Calculated properties

r2SCAN run on Ti2Pd8Au [C2/m] finished: density of states at the Fermi energy = 0.58 per eV per atom
r2SCAN+U+rVV10 run on CsErMnCl6 [P312] finished: magnitude of the Mn quadrupole coupling constant = 2.21 MHz, highest ν_NQR(Mn) = 0.662 MHz, electric field gradient (EFG) V_zz at chlorine nuclei = -4.54 ×10²¹ V/m², Cl quadrupolar asymmetry parameter η_Q = 0.56, magnitude of the Cl quadrupole coupling constant = 8.96 MHz, highest ν_NQR(Cl) = 4.71 MHz
r2SCAN+rVV10 shifted to the HSE06 gap run on GaTaBr6 [C2/m] finished: direct-transition absorption onset at α = 10 × 10⁴ cm⁻¹ = 1.35 eV, photovoltaic efficiency limit of a 0.5 μm film from direct optical transitions = 30.7 %
r2SCAN run on EuGa2 [P6/mmm] finished: second-order elastic constant C11 = 136 GPa, second-order elastic constant C12 = 31.7 GPa, second-order elastic constant C13 = 23.1 GPa, second-order elastic constant C33 = 66.7 GPa, second-order elastic constant C44 = 37.9 GPa
r2SCAN+rVV10 run on Ba2ScMg2Bi4 [C2/m] finished: DOS at the Fermi level (SOC included) = 0.21 per eV per atom
HSE06 run on indium orthoarsenate (InAsO4) [Pnma] finished: computed minimum vertical gap between the valence and conduction bands = 4.21 eV, computed fundamental gap including spin–orbit effects = 4.01 eV
r2SCAN run on Cr2Ru2N [R-3m] finished: Cr 3d partial density of states at the Fermi level per eV per Cr atom = 0.63, Ru 4d partial density of states at the Fermi level per eV per Ru atom = 0.72, N 2p partial density of states at the Fermi level per eV per N atom = 0.094
GW (G0W0 from r2SCAN) run on YMoN3 [C2/c] finished: computed minimum vertical gap between the valence and conduction bands = 3.28 eV, quasiparticle renormalization factor Z at the VBM = 0.75, quasiparticle residue at the bottom of the conduction band = 0.77, computed fundamental gap including spin–orbit effects = 3.08 eV, computed direct band gap with SOC = 3.27 eV